Calculated properties

Formula	Symmetry	Case	Theory	Remark	Work function φ [eV]
TaH2 (tantalum dihydride)	-	(111)-oriented slab, about 10 Å thick	MS-B86bl	-	3.90
zirconium zinc nitride Zr2ZnN	R-3m, #166	(11-20) face, 6.5 Å film	r2SCAN+SOC	-	3.11
calcium yttrium zirconium nitride Ca3YZr2N6	-	(010)-oriented slab, about 10 Å thick ({11-20} on the underlying hexagonal axes), with Sr for the outermost Ca	HSE06 hybrid DFT	-	3.58
calcium niobium boride CaNbB4	-	(11-20)-oriented slab, about 8 Å thick, with Ba for the outermost Ca	HSE06 hybrid DFT	-	2.57
Ba-Sr-Pt compound BaSrPt	F-43m, #216	(110) face, 10.5 Å film	r2SCAN meta-GGA	-	2.28
PuSb2 (plutonium diantimonide)	Cmce, #64	(110) face, 6.5 Å film	DFT (PBEsol)	-	3.97
Mg2PtAg3O6	-	(010) film, about 14 Å thick ({11-20} on the underlying hexagonal axes)	HISS	-	5.78
Pt-Cu compound PtCu2	-	(001)-oriented slab, about 11 Å thick, with Ni for the outermost Cu	HSE06 hybrid DFT	doubtful	5.38